Simulation summary

HSE06 on r2SCAN geometries predicts that a Ga atom (bonded to 4 O; 3.43 Å from the defect) at interstitial H (charge -1; as H on metal; nearest metals Ga at 1.5 Å, In at 3.0 Å, Ga at 3.2 Å, Ga at 3.4 Å and Ga at 3.5 Å) in amorphous InGaZnO4 with a low mass density of 4.75 g cm⁻³ (remark: such values missed their lab check; a learned potential made the glass; usually not the lowest form at this charge) has a ⁷¹Ga quadrupole coupling constant (C_Q) of -16.4 MHz.
optB88-vdW//r2SCAN+rVV10 predicts that tricarbonyl(trimethylenemethane)ruthenium adsorbed on a full inhibitor layer of pentanenitrile (bound by BuCN → C5H8N* + ½ H2; 2.5 per nm²), less one molecule per cell, on clean (0001) facet of Ru (supercell area of 1.57 nm²) (remark: not checked against measurements) has an adsorption energy for molecular (undissociated) adsorption, negative if favorable of -2.81 eV.
DD-PBE0 on HSE06 geometries predicts that the N_O defect in quartz (SiO2) (#154) (charge +1, spin 1, about C1 symmetry, nucleus: O with 2 Si at 1.58 to 1.64 Å, 2.69 Å from the atom with the most spin) (remark: HSE06, which gave the structure, may spread the hole too far) has a ¹⁷O A_iso of -0.94 MHz, an anisotropic part b of the ¹⁷O hyperfine interaction (A∥ = a_iso + 2b) of -2.04 MHz, a ¹⁷O NQCC of -5.46 MHz and a spin-up minus spin-down electron count in the atom's Voronoi cell of 0.021 electrons.
HSE06-D3//r2SCAN+rVV10 gives WF6 adsorbed on aminated monoclinic HfO2(001), with 3.8 bridging NH2 and 3.8 bridging OH per nm² (coverage 0.95 per nm², intact) (remark: not checked against measurements; the surface is metastable, as it has a lower form; at best metastable, as a reacted form is lower in r2SCAN+rVV10) an adsorption energy (negative if bound) of -1.29 eV.
ωB97M-V/SMD//B3LYP-D4 gives B–O bond cleavage in BF2-OSi(OH)3 (a borosilicate glass cluster model) by HF2⁻ in aqueous solution (explicit solvation by 3 further H2O, 1 mol dm⁻³ etchant, by an associative mechanism) (remark: this method missed its lab check) a relative electronic energy of the adduct intermediate (separated reactants set to zero) of -146.8 kJ mol⁻¹ and a product complex (PC) electronic energy relative to infinitely separated reactants of -156.6 kJ mol⁻¹.
rev-vdW-DF2 predicts that the elementary step MoO2I2* → MoO2I* + I* on C-covered Mo(110) with 8.9 preadsorbed C atoms per nm² (A = 1.12 nm²) (remark: this method missed its lab check on clean surfaces' barriers; the layer has a lower arrangement that the search missed; the surface itself rearranges; the layer rearranges into a higher form than its reference, and a lower one may exist; may include a further rebuilding of the surface; the clean surface's value is doubtful) has a coverage-induced shift of the transition-state energy from its clean-surface value, both relative to the gas phase of -0.67 eV.
r2SCAN meta-GGA gives the N_O defect in monoclinic Ga2O3 (3-fold Ga-coordinated O site, mean distance 1.91 Å, total magnetic moment 1 μB for q = +2 and 0 μB for q = +1, metastable configuration for q = +1) (remark: from an extrapolated curve; such values missed their lab check) an E_rel (q = +2, from the q = +1 geometry) of 1.68 eV and a Huang–Rhys factor in charge state +2, starting from the geometry of charge state +1 of 53.
r2SCAN+rVV10//rev-vdW-DF2 gives the reaction CH2CHCHC* → CHCHCHC* + H* on W(110) (remark: the same calculation in rev-vdW-DF2 missed its lab check) a barrier height from the adsorbed reactant to the transition state of 0.26 eV.
r2SCAN+rVV10 gives wurtzite Al0.67Sc0.33N with Ga on 50% of the cation sites (stress-free, one quasi-random Ga24Sc16Al8N48 cell, lowest unconstrained path found for polarization reversal in 48 formula units) (remark: not checked against measurements) a polarisation switching barrier of 79.4 meV per formula unit.